an N vacancy with added 2 F near the interface of pseudomorphic Al0.25Ga0.75N on GaN(0001), 1.0 Å into the Al0.25Ga0.75N from interface 1, the Ga face, (0001), of GaN against Al0.25Ga0.75N; HISS (remark: one site in one model; shallow levels aren't counted); q (E_VBM ≤ EF ≤ E_CBM, GaN) 1 e
near-interface Ga dangling bond (three N neighbours) with an extra H, Al2SiO5 on GaN(0001), Ga-face GaN(0001)/Al2SiO5, interface no. 1, 0.8 Å on the GaN side; r²SCAN (remark: one site in one model; shallow levels aren't counted; a lower structure may be missing; a form with H as a separate proton is probably lower); q (E_VBM ≤ EF ≤ E_CBM, GaN) 0.00 e
interstitial H near the interface of Si3N4 on the polar faces of GaN, 2.5 Å into GaN from interface 2, N face (000-1) of GaN against Si3N4, bonded to 1 N at charge +1 and to 2 Ga at charge -1; r²SCAN (remark: one site in one model; shallow levels aren't counted); q (E_VBM ≤ EF ≤ E_CBM, GaN) 1 e
an N vacancy with added 2 F near the interface of HfO2 on GaN(0001), 1.5 Å into the GaN from interface 1, the Ga face, (0001), of GaN against HfO2; HSE06 (remark: one site in one model; shallow levels aren't counted; includes a wider rearrangement of the stack); q (E_VBM ≤ EF ≤ E_CBM, GaN) 1 e
O on N's site near the interface of Al2O3 on GaN(0001), 1.1 Å into the GaN from interface 2, the N face, (000-1), of GaN against Al2O3, at a site bonded to 1 Al + 3 Ga; TASK (remark: one site in one model; shallow levels aren't counted); q (E_VBM ≤ EF ≤ E_CBM, GaN) 1 e